DFT results

According to r2SCAN with HSE06 band edges, As on Zr's site in monoclinic ZrO2 (space group P21/c) (in the growth that favours it most, with chemical potentials relative to the elements of -0.79 eV for As and -8.09 eV for Zr) (remark: not checked against measurements) has a defect formation energy ΔHD,q (q = +1, EF = EV) of -0.99 eV, a defect formation energy ΔHD,q (q = 0, EF = EV) of 1.73 eV, a defect formation energy ΔHD,q (q = -1, EF = EV) of 3.65 eV and a defect formation energy at mid-gap of 1.04 eV.

According to PBE0-D3(BJ)//ωB97X-D3(BJ), the gas-phase dissociative electron attachment e⁻ + Ir(Me-amd)(CO) → Ir(CO) + Me-amd⁻ (Me-amd: N,N'-dimethylacetamidinato) (remark: not checked against measurements) has a minimum energy thermochemically required for the reaction at 0 K of 1.93 eV.

At the optB88-vdW//r2SCAN+rVV10 level, H2O adsorbed on a full inhibitor layer of butylphosphonic acid (bound by BuPO3H2 + OH* → PC4H10O3* + H2O; 5.6 per nm²) on Cu2O(100) with 5.6 bridging OH per nm² (a model of copper's native oxide) (1.43 nm² cell) (remark: r2SCAN+rVV10 missed its lab check on layers' densities and losses) shows a non-dissociative adsorption energy (negative if bound) of -0.16 eV.

According to DFT-r2SCAN, Cd substituting for Si (Cd_Si) in beta-trisilicon tetranitride (space group P63/m) (net spin 1 μB at charge -1 and 0 μB at charge -2) (remark: from an extrapolated curve; such barriers missed their lab check, and real ones can be far lower) has an Eb,p (classical, CC diagram, q = -2 before capture) of 0.17 eV and an Eb (Marcus), hole capture, q = -2 of 0.05 eV.

According to PBE0-D3(BJ)//ωB97X-D3(BJ), the gas-phase dissociation AlH2(NEtMe) → AlH(NEtMe) + H (remark: not checked against measurements) has a ΔE_diss(0 K) of 3.42 eV.

According to DFT-r2SCAN, a Ga atom (bonded to 4 O; 3.26 Å from the defect) at an O vacancy holding one H (charge +1; as H on metal; the missing O was bonded to 2 In and 1 Ga; nearest metals Ga at 1.8 Å, In at 2.3 Å, In at 2.4 Å, Ga at 3.3 Å and In at 3.4 Å) in low-density amorphous InGaZnO4 (5.24 g/cm³) (remark: not checked against measurements; a learned potential made the glass; without the cell's charged background, about 0.2 eV higher per unit of positive charge; with the core hole its sign may differ) has an initial-state gallium 1s core-electron binding energy minus its mean value in the film without defects of 0.07 eV and an initial-state Ga 1s core-level binding energy shift relative to the same atom in the defect-free structure of 0.16 eV.

At the DFT-r2SCAN level, a Be interstitial (Be_i) in elemental silicon (Si) (net spin 1 μB at charge +1 and 0 μB at charge 0, in a metastable form at charge 0) (remark: such values missed their lab check) shows an E_rel (q = +1, from the q = 0 geometry) of 0.04 eV, a Huang–Rhys factor on the q = +1 potential energy surface, starting from the q = 0 structure of 1.4, an effective phonon energy at charge +1, +1/0 configuration coordinate of 26 meV, an E_rel (q = 0, from the q = +1 geometry) of 0.03 eV, a Huang–Rhys factor on the q = 0 potential energy surface, starting from the q = +1 structure of 1.3 and an effective phonon energy at charge 0, +1/0 configuration coordinate of 24 meV.

According to rev-vdW-DF2, N2 adsorbed on NH-precovered Mo(110) with 7.1 NH per nm² (1.12 nm² cell) (remark: the layer has a lower arrangement that the search missed; the search may have missed a lower arrangement of the layer) has a net charge of the adsorbed species by Bader analysis of -1.38 e, a ΔΦ_ads of 0.16 eV and a highest harmonic wavenumber of the adsorbate of 1131 cm-1.

At the PBEsol on r2SCAN geometries level, ruthenium interstitial in amorphous Ta50Si20N30 (relaxed from the largest voids, mean over sites) (remark: the same calculation in r2SCAN missed its lab check; a learned potential made the glass; single hops understate the barrier to diffusion) shows an energy barrier of the most facile single hop of 1.28 eV and a dissolution energy at the saddle point of the lowest-barrier hop, relative to bulk Ru of 1.07 eV.

According to ωB97X-D3(BJ), the reactant complex of the gas-phase protolysis MoO2Br2 + HN(CH3)2 → MoO2(N(CH3)2)Br + HBr (singlet) has a Mo-Br internuclear distance for the bond broken in going from reactants to products of 2.50 Å, a Mo-Br Mayer bond order (bond broken by the reaction) of 0.90, a H-N internuclear distance for the bond broken in going from reactants to products of 1.02 Å, a H-N Mayer bond order (bond broken by the reaction) of 0.94, a Mo-N bond distance (bond that forms during the reaction) of 2.29 Å and a molybdenum-nitrogen bond order from Mayer analysis for the bond that the reaction forms of 0.45.

According to HISS, Cd on Ga's site next to a vacancy of N in wurtzite GaN (space group P63mc) (net spin 0 μB at charge +2 and 1 μB at charge +1) (remark: one charge is never the lowest (negative U); from an extrapolated curve; such barriers missed their lab check, and real ones can be far lower) has a classical activation energy for electron capture at charge +2, from the CC diagram of 1.01 eV.

According to r2SCAN on r2SCAN+rVV10 geometries, a surface Rh atom (bonded to 9 Rh, and to F of the adsorbate; level with the adsorbate-free surface's top heavy atom; one of 8 alike) beside reacted ClF3 (split into Cl (on Rh) and 3 × F (on Rh)) on bare Rh(111) (coverage 1.01 per nm²) (remark: other products may be lower) has a Rh Bader charge (ground state) of 0.15 e, a net Bader charge of the core-ionized rhodium atom, core-hole charge included of 0.01 e and a difference between the highest and lowest initial-state Rh 3d5/2 shifts of like atoms of 0.30 eV.

According to harmonic transition-state theory on optB88-vdW//rev-vdW-DF2, the reaction SiF3CH3* → SiF2CH3* + F* on Ir(111) (remark: the same calculation in rev-vdW-DF2 missed its lab check on barriers) has a lg(k_fwd/s⁻¹) at 200 °C of 0.1, a lg(k_fwd/s⁻¹) at 300 °C of 2.2, a lg(k_fwd/s⁻¹) at 400 °C of 3.6, a log10 of the site-normalized backward rate constant in s⁻¹ at unit coverages, 300 °C of 9.0 and a log10 of the reaction probability per gas-surface collision at 300 °C of -10.0.

At the DFT-r2SCAN level, an In atom (with a share of the trapped electrons; neighbours O at 2.19, 2.25, 2.27, 2.31 and 2.34 Å; nearest metal In at 2.97 Å; 4.12 Å from the defect) at interstitial H (charge -1; as a hydroxyl; nearest metals In at 2.4 Å, In at 2.6 Å, In at 2.7 Å, In at 2.8 Å and Ga at 3.1 Å) in amorphous InGaO_x (In/Ga = 2/1) (remark: a learned potential made the glass; metals trap two of the electrons, and in HSE06 such forms are almost never as stable as charge +1) shows a number of s electrons gained within the atom's sphere on introducing the defect of 0.10.

At the ωB97X-D3(BJ) level, gaseous PtCl2(CO)2⁻ (doublet, anion of: dicarbonyldichloroplatinum) shows a minimum Cl atomic spin population (Hirshfeld) of 0.04, a highest Hirshfeld atomic spin density on any Cl atom of 0.11, a minimum Hirshfeld spin population of an individual coordinated CO of 0.03 and a highest spin population of a single coordinated CO from Hirshfeld analysis of 0.53.

According to DFT-r2SCAN, polar o-ZrO2 with 3.12% of the cations replaced by Mg and 1.56% of the O sites left vacant as compensation (stress-free, one quasi-random Zr31MgO63 cell, uniform polarization reversal with the polar and spacer layers swapping roles) (remark: not checked against measurements) has a ferroelectric switching barrier of 39.7 meV per formula unit, a ΔE between final and initial polarization states, E_final − E_initial, with dopants kept on their original sites of 18.8 meV per formula unit and a half the switched polarization along c of 47.7 μC cm⁻².

At the ωB97M-V//r2SCAN+rVV10 level, the ligand transfer O* + MoF6 → O-MoF5* + F*, which hands F to a top Al atom (originally bonded to 3 O) on clean (0001)-oriented α-Al2O3 slab (1.37 nm² cell) (remark: not checked against measurements; other bonds change too) shows a reaction energy referenced to the separated reactants of -4.31 eV.

At the a collision-limit estimate on ωB97M-V//PBE0-D3(BJ) level, the gas-phase reaction Pd(C5Me5)2 → Pd(C5Me5) + C5Me5 (remark: not checked against measurements; a ground state's spin is unsure) shows a log₁₀ of the upper-bound high-pressure-limit rate coefficient in s⁻¹ at 200 °C of -5.1, a log₁₀ of the upper-bound high-pressure-limit rate coefficient in s⁻¹ at 300 °C of -0.3 and a log₁₀ of the upper-bound high-pressure-limit rate coefficient in s⁻¹ at 400 °C of 3.0.

According to PBEsol ΔSCF on HSE06 geometries, an In atom (bonded to 2 O at 2.15 to 2.18 Å and 1 Al at 2.68 Å; 1.3 Å from the defect's centre; 1.1 Å into the amorphous Al2O3 from the interface) at an O vacancy (charge 0; 2.0 Å into the amorphous Al2O3 from the interface) in a stack of amorphous Al2O3 on amorphous InGaZnO4 (remark: atoms' shifts narrowly missed their lab check; one small model of the interface; includes a wider rearrangement of the stack; the band offset between the layers probably has the wrong sign) has a core-hole relaxation contribution to the In 3d chemical shift vs. the defect-free a-InGaZnO4 interior average of -0.05 eV.

According to r2SCAN+rVV10//rev-vdW-DF2, the dissociation step *SiH2N(CH3)2 → *N(CH3)2 + *SiH2 on the (100) facet of CoSi terminated by both Co and Si (remark: not checked against measurements; the slab's lower magnetic state isn't used) has an energy of reaction with all species adsorbed separately of 0.29 eV.

At the RPBE//rev-vdW-DF2 level, the surface reaction CH3CHCH2(a) → CH3CHCH(a) + H(a) on the Si termination of hexagonal MoSi2(10-11) (remark: not checked against measurements) shows an energy of reaction with all species adsorbed separately of 0.39 eV.

At the RPBE on r2SCAN+rVV10 geometries level, single Pd atom on freestanding monolayer h-BN with a tetravacancy (one B and its three nearest neighbours missing) (remark: the same calculation in r2SCAN+rVV10 missed its lab check) shows a binding strength at the deepest site, measured from the isolated atom (positive if bound) of 2.91 eV and a most favorable site energy, adatom on the perfect sheet as reference of -2.43 eV.

At the r2SCAN + SOC level, MgPd2 (space group Pnma) (r2SCAN structure, axes b < a < c) shows an areal ballistic conductance for transport normal to the (001) plane of 0.427 ×10¹⁵ S/m², an areal ballistic conductance for transport normal to the (100) plane of 0.457 ×10¹⁵ S/m², an areal ballistic conductance for transport normal to the (010) plane of 0.283 ×10¹⁵ S/m², an areal ballistic conductance for transport normal to the (110) plane of 0.369 ×10¹⁵ S/m², an areal ballistic conductance for transport normal to the (101) plane of 0.461 ×10¹⁵ S/m² and an areal ballistic conductance for transport normal to the (011) plane of 0.324 ×10¹⁵ S/m².

At the ωB97X-D3(BJ) level, gaseous CHF2CHF2 (name: 1,1,2,2-tetrafluoroethane) shows a ZPE correction of 1.258 eV, a smallest harmonic wavenumber of 85 cm-1 and a highest vibrational frequency in the harmonic approximation of 3126 cm-1.